At the DFT-HSE06 level, SrLuAuS$_{3}$ (No. 63) shows a calculated lowest direct bandgap of 2.615 eV.
According to DFT-PBEsol, V$_{3}$MoN$_{4}$ (No. 187) has a mean atomic volume of 9 Å^3/atom.
At the r²SCAN+rVV10 level, ordered Sr$_{0.5}$Ca$_{0.5}$IrFeSi$_{2}$ (No. 21) shows a D(E) averaged from about 0.2 eV below to about 0.2 eV above E$_{F}$ of 0.593 states/eV per atom.
At the DFT-r2SCAN level, HfRuRhGa (No. 216) shows a formation energy of -0.9 eV/atom.
According to DFT-r2SCAN, tetragonal zircon BiVO4 (I41/amd) has a bulk modulus B of 126 GPa. In experiments on BiVO4 (C2/c), the bulk modulus is 150 GPa.
According to DFT-r2SCAN, Ta$_{4}$Nb$_{4}$NiPd$_{3}$ (No. 107) has a D(E) averaged from about 0.4 eV below to about 0.4 eV above E$_{F}$ of 0.758 states/eV per atom.
According to DFT-r2SCAN, WNbGeSi3 (Cm) has a dimensionless electron–phonon coupling λ$_{el}$-ph of 0.246 and an electron mean free path at 300 K of 12.23 nm.
According to DFT-PBEsol, Sc3GaAlN5 (R3m) (+3% uniaxial strain along [0001], other dimensions held) has a total energy per atom referenced to zero strain of 10.91 meV atom⁻¹ and a σ (uniaxial, tension positive) of 8.913 GPa.